DFT results

* ordered Hf0.75Zr0.25S2 [Pmm2]: DFT-PBEsol direction-averaged hole mass mh (harmonic mean) 0.348 m_e
* InAlZnO4 [R3m], +1% biaxial strain in the (0001) plane: DFT (LDA) (remark: doubtful) direction-averaged hole mass mh (harmonic mean) 1.931 m_e
* InAgTi2O6 [I-42m]: DFT-r2SCAN direction-averaged hole mass mh (harmonic mean) 2.148 m_e
* LiCl [I4/mmm]: LDA (VWN) (remark: doubtful) direction-averaged hole mass mh (harmonic mean) 1.118 m_e